InGa3Te4 in P3m1, +2% strain along the [1-100] axis, no transverse cell relaxation; PBE+D3(BJ); avg. NN distance r_NN: 2.635 Å; smallest first-neighbour distance of indium: 2.614 Å; longest center-to-vertex distance in the In coordination polyhedron: 2.827 Å
Pb2TiNbO6 in P4/mmm; r2SCAN (remark: doubtful: it includes the strain energy of another functional's geometry); ΔE_f: -2.37 eV/atom
BaCaMn2Bi4 in P4mm, biaxially strained by +2% in the (100) plane; PBEsol (remark: not the ground state); spin polarisation of the electronic states near the Fermi level: -19.64 %; maximum local spin moment: 3.699 μB; strain energy: 4.181 meV/atom; average of the two in-plane principal stresses (tension taken as positive): 1.205 GPa
Bi2Te2Se, two-dimensional crystal; r2SCAN+D3(BJ); hole conductivity effective mass (directional harmonic mean): 0.332 mₑ
SnPtS4, two-dimensional crystal, uniaxial strain ε_xx = +1%, x ∥ shortest lattice vector; PBEsol; EA: 4.88 eV
AgAl3 in P4/mmm; PBE; ΔE_f: -0.01 eV/atom
NaFeNb2O6 in P4/mmm, under 2.5 GPa pressure; PBE; cell parameter a: 3.954 Å; unit-cell parameter c: 7.905 Å; D_calc: 4.845 g/cm^3; avg. NN distance r_NN: 2.136 Å; smallest first-neighbour distance of iron: 2.758 Å; longest center-to-vertex distance in the Fe coordination polyhedron: 2.796 Å
FeGa2Te4 in P-42m; r2SCAN+rVV10; maximum local spin moment: 3.313 μB
NaFeGe3O8 in P-1; PBE+U; net magnetization: 0.00 μ_B/atom
Sn3SiGe4 in Amm2, under uniaxial strain of -0.8% in the [001] direction; GFN1-xTB (tight binding); V/N: 25.9 Å3/atom
Mg2ZrTiS6 in R3, under uniaxial strain of -2% in the [11-20] direction; PBE (remark: without LO-TO splitting); highest Γ-point phonon frequency: 350 1/cm
V3Mn3Sn2 in Pm, under 2.5 GPa pressure; PBEsol; V/N: 13.8 Å3/atom
SnPtTe4 in P-3m1; optB88-vdW; bulk elastic modulus: 44 GPa
MgZnO2 in Cm, biaxially strained by +1% in the (010) plane; PBEsol; electron band mass: 0.26 mₑ
TiW3Co8 in P-4m2; MACE-MPA-0 (machine-learned potential); V/N: 12.1 Å3/atom
3R-tungsten(IV) sulfide, biaxially strained by -1.5% in the (0001) plane; PBE+D3(BJ); cell parameter a: 3.110 Å; unit-cell parameter c: 18.24 Å; D_calc: 8.085 g/cm^3; avg. NN distance r_NN: 2.398 Å; smallest first-neighbour distance of tungsten: 2.398 Å; longest center-to-vertex distance in the W coordination polyhedron: 2.399 Å; vs observed: unstrained WS2 (3R, R3m): a = 3.16, c = 18.45 Å, density 7.73 g/cm³